First-principles data

FeB-type TiB, (001) surface, 9.0 Å slab | DFT (LDA) | nearest-neighbor distance averaged over all atoms 1.996 Å | vertical distance between the film's topmost and bottommost nuclei 7.889 Å | shortest interatomic distance 1.722 Å
HfSnS2Se2, sheet | HSEsol (remark: doubtful: the step to a band edge, which was taken from another method's bands, may not hold here) | work function Φ 6.37 eV